## nickel pyrophosphate (P-31m, trigonal)
r²SCAN results
E_f: -2.0 eV atom⁻¹

## PtCs2P2 (Cmcm, orthorhombic)
r²SCAN results
computed band gap E_g: 1.1 eV

## CrMoC (Pna2_1, orthorhombic)
r²SCAN results
absolute value of the spin polarization at E_F: 0.0 %

## Te2SO7 (Pmn2_1, orthorhombic)
r2SCAN+rVV10 results
ε_s: 15